Calculated properties

Q: What does PET-OMat-S (machine-learned potential) give for PtNi₃SiGe₃ in Pm?
A: The E_f is -0.36 eV atom⁻¹.

Task: estimate the PET-OMat-S (machine-learned potential) result for HfTaFe4 in P63mc.
Answer: E_f -0.25 eV atom⁻¹